r2SCAN+U shifted to the HSE06 gap gives F8Fe4Li2O3 (space group P-1, no. 2) an onset of direct absorption at 1 per μm of 3.73 eV, a theoretical onset above band gap of 0.02 eV, an onset of direct absorption at 10 per μm of 3.95 eV, a direct absorption at 589 nm of 0.00 per μm and an efficiency of an ideal solar cell 0.5 μm thick by direct absorption of 0.4 %.